{"formula": "Na2CuAsS4", "sg": "I-42m", "case": "on the lattice of Na2CuSbS4", "xc": "GGA-PBEsol", "remark": "without LO-TO splitting", "highest zone-center phonon frequency [cm⁻¹]": 348}
{"formula": "LiAgO2", "sg": "C2/c", "xc": "HSE", "remark": "without LO-TO splitting", "highest zone-center phonon frequency [cm⁻¹]": 605}
{"formula": "tetragonal Pd₂ZrAg", "sg": "P4/mmm", "xc": "GGA-PBEsol", "remark": "without LO-TO splitting", "highest zone-center phonon frequency [cm⁻¹]": 207}
{"formula": "rhombohedral InPO₂", "sg": "R-3m", "xc": "LDA", "remark": "without LO-TO splitting", "highest zone-center phonon frequency [cm⁻¹]": 464}